DFT results

* slab model of the antipolar orthorhombic Pbca Hf0.5Zr0.5O2 (210) surface (free-standing, 8 cation layers), indexing cell: 10.0 × 5.2 × 5.1 Å, cation order: alternating Hf/Zr planes, H2O coverage: 3 per 73 Å² cell on each face: r2SCAN+rVV10 (remark: the same calculation in HSE06 missed its lab check; sensitive to the arrangement of H; the k-mesh can miss a band edge) ionization energy (IE) from the bulk VBM to the higher of the two faces' vacuum levels 6.71 eV, ionization energy from the bulk VBM at the surface with the lower vacuum level 6.63 eV
* unsupported 6-cation-layer Hf0.5Zr0.5O2 (001) slab cleaved from the monoclinic P21/c phase, Hf and Zr planes in alternation, 2×1 cell, bare slab, 2 Ga substituted for Hf and 1 O vacancy per 53 Å² cell, dopants at mid-thickness: one-shot HSE06 on r2SCAN+rVV10 orbitals and geometries (remark: not checked against measurements; the doped film is only metastable; the k-mesh can miss a band edge) IE on the side of the slab with the higher vacuum level before doping 8.37 eV, IP (face with the lower vacuum level prior to doping) 8.12 eV, electron affinity at the face with the higher vacuum level before doping 3.35 eV, EA, face with the lower undoped vacuum level 3.11 eV, computed bandgap (counting any surface states) 5.01 eV
* brookite TiO2(001) (Pbca, free-standing slab, 6 cation layers), planes indexed in a 9.2 Å × 5.4 Å × 5.1 Å cell, 3 O → 2 N exchanges at a coverage of 1 per 50 Å² cell on each face: one-shot HSE06 on r2SCAN+rVV10 orbitals and geometries (remark: this method missed its lab check; the k-mesh can miss a band edge) ionisation energy I from bulk Ev (mean of top and bottom faces) 8.09 eV
* a free-standing (011) film of 8 cation layers cut from polar orthorhombic (Pca21) ZrO2, polar axis c, at -1.5% biaxial strain, bare: HSE06 on r2SCAN+rVV10 geometries (remark: not checked against measurements; it may have no barrier to the lower form; only metastable; the k-mesh can miss a band edge) ionisation potential at the positive polar surface 5.06 eV, ionization energy of the negative polar surface 7.01 eV, electron affinity χ of the positively poled surface 1.44 eV, electron affinity E_vac − EC on the side with negative bound polarization charge 3.40 eV, computed bandgap (counting any surface states) 3.62 eV
* unsupported 6-cation-layer HfO2 (001) slab cleaved from the monoclinic P21/c phase, dopants in the surface cation layer: 1 Ce for Hf in a bare 2×1 cell of 53 Å²: r2SCAN+rVV10 (remark: not checked against measurements; the k-mesh can miss a band edge) vacuum level on the side nearer the dopants minus the valence band edge energy 6.68 eV, ionisation energy of the far face 7.40 eV, surface electron affinity on the side of the slab closer to the dopants 5.09 eV, electron affinity of the far surface 5.81 eV, computed bandgap (counting any surface states) 1.59 eV
* free-standing (111) slab of cubic (Fm-3m) HfO2 with 5 cation layers, 2 H2O adsorbed on each surface per 44 Å² cell: one-shot HSE06 on r2SCAN+rVV10 orbitals and geometries (remark: not checked against measurements; the film left that phase as it relaxed, and what it became depends on the search; sensitive to the arrangement of H; the k-mesh can miss a band edge) ionization potential (IP) at the face with the higher vacuum level 7.71 eV, E_vac − E_VBM at the surface with the lower E_vac 6.78 eV, E_vac − E_CBM at the surface with the higher vacuum level 2.36 eV, electron affinity (EA) on the lower-vacuum-level side 1.43 eV, computed bandgap (counting any surface states) 5.35 eV
* free-standing α-PbO2-type (Pbcn) GeO2(110) slab with 4 cation layers, hkl in the 4.3 × 5.3 × 4.8 Å cell setting, 3 H2O/33 Å² adsorbed on each face: one-shot HSE06 on r2SCAN+rVV10 orbitals and geometries (remark: this method missed its lab check; some molecules are loosely bound and turn easily; sensitive to the arrangement of H; the k-mesh can miss a band edge) ionisation energy I from bulk Ev (mean of top and bottom faces) 8.71 eV